Simulation summary

r2SCAN meta-GGA run on (110) GaGe₂Bi surface (I-42d), 8.5 Å thick film finished: work function = 4.35 eV
r2SCAN meta-GGA run on (010) ordered Sn₀.₂₅Ge₀.₇₅ surface (Imm2), H-passivated thin film, t = 20.5 Å finished: work function = 4.30 eV
r2SCAN meta-GGA run on (100) Ca₄Sb₂N surface (I4/mmm), 9.5 Å thick film finished: work function = 4.07 eV
r2SCAN meta-GGA run on (001) ThPo₂Br₂ surface (C2/m), 13.5 Å thick film finished: work function = 4.99 eV
mTASK run on (101) Zn₂Ag₄Ca surface (I4/mmm), 12.5 Å thick film (remark: doubtful) finished: work function = 3.60 eV
TM run on (110) ZnCoFe surface (I4mm), 10.1 Å thick film finished: work function = 4.95 eV
HSE06 hybrid DFT run on (110) ordered Mg₀.₅Zn₀.₅Hf₀.₅Zr₀.₅ surface (P4mm), 4.4 Å thick film finished: work function = 3.59 eV
MS-PBEl run on Sc3NiZn2 (Cmmm), (010) surface, 20.6 Å film finished: work function = 3.80 eV
BEEF-vdW run on (101) ZnCuHf₄ surface (P4/mcc), 5.9 Å thick film finished: work function = 3.90 eV
r2SCAN meta-GGA run on LiTaRuSi (F-43m), (110) surface, 14.8 Å film finished: work function = 3.59 eV
WC run on In₂Sb₄Se₄Te₅, germanium-on-antimony substitution (Ge_Sb) (site 2 of 4) in a sheet, 1/8 substitution (remark: doubtful: the cells may differ in a second way, such as a distortion that only some of them made, so their differences needn't come from the stated change) finished: work function = 5.06 eV
r2SCAN+D3(BJ)-ATM run on Ag6Al (C2/m), (001) surface, 18.8 Å film finished: work function = 4.02 eV
r2SCAN meta-GGA run on Y2NBi, (100) film, about 11 Å thick (on the ordered crystal's own axes), with La for the outermost Y finished: work function = 2.89 eV
AM05 run on (110) CuAu₅ surface (P4/mmm), 6.1 Å thick film finished: work function = 5.01 eV
N12 run on (100) FeLiN surface (Pmn2₁), 5.7 Å thick film finished: work function = 3.14 eV
HSE06 hybrid DFT run on (110) Pd₃NbMg₂ surface (P4/mmm), 8.2 Å thick film finished: work function = 4.07 eV
r2SCAN+SOC run on (11-20) CuRh₃ surface (R-3m), 8.0 Å thick film finished: work function = 4.38 eV
HSE06 hybrid DFT run on InAu₄Pd, thin film exposing the (100) face, around 9 Å in thickness, indices relative to the ordered structure's axes finished: work function = 4.92 eV
r2SCAN meta-GGA run on (11-20) In₆MgCa₂ surface (P-3m1), 9.6 Å thick film finished: work function = 3.96 eV
HSE06 hybrid DFT run on (001) Pd₂Co surface (C2/m), 11.9 Å thick film finished: work function = 4.56 eV
GGA-PBEsol run on (010) GaVO₃ surface (Cmcm), 12.1 Å thick film (remark: not the ground state) finished: work function = 3.41 eV
GGA-PBEsol run on (110) GaPtZrLi surface (F-43m), 11.1 Å thick film finished: work function = 3.35 eV
vdW-DF-cx run on (110) ordered Ta₁.₅Nb₀.₅Mo surface (P4/mmm), 4.5 Å thick film finished: work function = 4.19 eV
vdW-DF3-opt1 run on (101) Zn₃TiZr₂ surface (P4/mmm), 9.2 Å thick film finished: work function = 4.04 eV
r2SCAN meta-GGA run on β-USi2 (P6/mmm), (11-20) surface, 6.0 Å film finished: work function = 3.82 eV [observed: USi2 (phase not stated): work function = 3 eV (thermionic emission)]
BEEF-vdW run on (100) Al₄Ni₃Pt surface (I4/mmm), 10.3 Å thick film finished: work function = 4.97 eV
GGA-PBEsol run on (11-20) MoZr₂HfC₄ surface (R3m), 6.5 Å thick film finished: work function = 3.39 eV
HSE06 hybrid DFT run on (11-20) NiCo₃Rh₂ surface (P3m1), 7.7 Å thick film (remark: doubtful) finished: work function = 4.38 eV
DFT-LDA run on (11-20) ZrNaS₂ surface (R-3m), 3.6 Å thick film finished: work function = 3.70 eV
r2SCAN+SOC run on (0001) HfGe₂ surface (P6₂22), 7.0 Å thick film finished: work function = 3.80 eV
HSE06 hybrid DFT run on (10-10) NbHf₂C₃ surface (P-3m1), 11.1 Å thick film finished: work function = 3.80 eV
DFT-LDA run on KRh2P2 (I4/mmm), (100) surface, 7.8 Å film finished: work function = 4.55 eV